Calculated properties

O-deficient site (V_O) with added H close to the a-SiO2/a-InGaZnO4 interface, at a depth of 0.7 Å in amorphous InGaZnO4 from interface 2
functional: TASK
remark: one site in one model; the glass itself may hold the carrier; the passivant doesn't stay bonded at the defect; includes a wider rearrangement of the stack; its depth differs with its charge; the same calculation in HSE06 missed its lab check
transition level above valence band of amorphous InGaZnO4 (+3/+1): 1.93 eV

W on Ga's site with added H near the interface of amorphous Al2O3 on amorphous InGaZnO4, 0.5 Å into the amorphous InGaZnO4 from interface 1
functional: HSE06
remark: one site in one model; one charge is only metastable; the passivant doesn't stay bonded at the defect; includes a wider rearrangement of the stack; this method missed its lab check
transition level above valence band of amorphous InGaZnO4 (+4/+3): 3.68 eV